{"formula": "Ba4OP2", "sg": "Cmce, #64", "case": "(111) face", "xc": "r2SCAN+rVV10", "surface energy γ [J m-2]": 0.62}
{"formula": "BaCu2O2", "sg": "I41/amd, #141", "case": "(100) face", "xc": "r2SCAN", "surface energy γ [J m-2]": 0.65}
{"formula": "TiSn2O6", "sg": "P42/mnm", "xc": "r2SCANh", "remark": "without LO-TO splitting", "highest-frequency Γ mode without LO–TO splitting [1/cm]": 793}
{"formula": "Ti2GeO6", "sg": "P-31m", "xc": "r2SCAN", "heat of formation [eV per atom]": -2.69}
{"formula": "Al5CoFe4", "sg": "P4/mmm, #123", "case": "(110) face", "xc": "r2SCAN", "surface energy γ [J m-2]": 1.90}
{"formula": "dolomite-type B2MgO6Sn", "case": "(01-12) face", "xc": "r2SCAN", "surface energy γ [J m-2]": 1.11}
{"formula": "CSb2Sc4", "sg": "I4/mmm, #139", "case": "(001) face", "xc": "PBEsol", "WF [eV]": 3.07}
{"formula": "HfMgO3", "sg": "R3c, #161", "xc": "r2SCAN+rVV10", "elastic shear modulus [GPa]": 98, "E-modulus [GPa]": 248}
{"formula": "CuMg2InS4", "sg": "Pmn21", "xc": "a fit to the RPA's screening (on r2SCAN's bands)", "screening wave vector [Å⁻¹]": 1.22}
{"formula": "LiS4Ti2", "sg": "C2/m, #12", "xc": "r2SCAN+rVV10", "volumetric mass density [g/cm^3]": 3.11, "formation energy with respect to competing phases [meV per atom]": -7, "crystal binding energy relative to isolated atoms [eV per atom]": 5.01, "density of states at the Fermi energy [per eV per atom]": 0.43}
{"formula": "Ti3W2O12", "sg": "Pbcn", "xc": "r2SCAN, quasi-harmonic to first order", "average linear CTE at 300 K (r2SCAN) [ppm/°C]": -7.7, "mean linear CTE (300–1000 K, r2SCAN) [ppm/°C]": -6.7, "Grüneisen γ (300 K, r²SCAN)": -0.78, "αV BT (300 K, r²SCAN) [MPa/K]": -1.46, "αa (300 K, r2SCAN) [ppm/°C]": -6.4, "αb (300 K, r2SCAN) [ppm/°C]": -9.1}
{"formula": "anduoite (As2Ru)", "xc": "r2SCAN", "bulk modulus B [GPa]": 163}